Simulation summary

α-cristobalite SiO2(101) with 4.9 single silanols per nm², band of the symmetric C-H stretch of CH2 bonded to two C (one mode per cell) at the reacting site after the step O-H* + Ru(EtCp)(dmpd) → O-Ru(EtCp)* + Hdmpd (dmpd = 2,4-dimethylpentadienyl), 1.6 nm² cell by PBEsol (remark: not checked against measurements; the product may have lower forms; rough, from few k-points) → infrared intensity (per cell, summed over both in-plane directions) 4.2 km/mol
hydrogen-terminated silicon (100)-(2×1) with one hydrogen atom at each end of every dimer, band of the Si-Si stretch of Si bonded to three C and Si (mixed with the motion of the slab's own bonds; one mode per cell) at the reacting site after the step Si-H* + SiMe3(NMe2) → Si-SiMe3* + HNMe2, simulation cell of 1.2 nm² by PBEsol (remark: not checked against measurements; the product may have lower forms; less sure, as it couples to atoms that were held; rough, from few k-points) → infrared intensity (per cell, summed over both in-plane directions) 7.9 km/mol